r²SCAN predicts that Pt on C's site in 3C-SiC (space group F-43m) (charge +2) has a Pt displacement from the ideal lattice site of 0.01 Å.
r²SCAN predicts that the point defect Pt_Ga in monoclinic gallium sesquioxide (octahedral Ga site, charge +1) has a Pt displacement from the ideal lattice site of 0.08 Å.